{"compound": "Ni2In3", "space_group": "P-3m1", "system": "uniaxially strained by -1.6% along [11-20]", "method": "r²SCAN+rVV10", "calculated band gap [eV]": 0.00}
{"compound": "HfOsCoGa", "space_group": "F-43m", "system": "constrained to the HfFeCoGa lattice", "method": "PBEsol", "calculated band gap [eV]": 0.00}
{"compound": "K2MgH3F", "space_group": "Immm", "system": "P = 1.5 GPa", "method": "HSE06", "calculated band gap [eV]": 4.78}
{"compound": "Fe2Mn2Al", "space_group": "R-3m", "method": "HISS", "calculated band gap [eV]": 0.00}
{"compound": "NiRhF6", "space_group": "R-3", "system": "-2.4% (0001) biaxial strain", "method": "HSE06", "calculated band gap [eV]": 1.99}
{"compound": "MoRhPt", "space_group": "I4mm", "method": "vdW-DF-cx", "calculated band gap [eV]": 0.00}
{"compound": "Pd2PtSn", "space_group": "P4/mmm", "system": "-3% (001) biaxial strain", "method": "PBEsol", "calculated band gap [eV]": 0.00}
{"compound": "I2Br", "space_group": "C2", "system": "under uniaxial strain of +3% in the [010] direction, other dimensions fixed", "method": "HSE06+D3", "remark": "doubtful: it relaxed to a cell whose proportions differ from the given one's by over 8%", "calculated band gap [eV]": 2.28}
{"compound": "full-Heusler VRu2Si", "system": "P = 2.5 GPa", "method": "r²SCAN", "remark": "not the ground state", "calculated band gap [eV]": 0.00}
{"compound": "ZrS2 (zirconium disulphide)", "space_group": "R-3m", "system": "-1% (0001) biaxial strain", "observed": "unstrained ZrS2 (P-3m1): band gap = 1.82 eV", "method": "vdW-DF-cx", "calculated band gap [eV]": 0.87}
{"compound": "ordered AuIn0.5Ga0.5Se2", "space_group": "I-42m", "method": "LDA", "calculated band gap [eV]": 0.00}
{"compound": "Ti2IrAl5", "space_group": "C222", "method": "HISS+SOC", "calculated band gap [eV]": 0.00}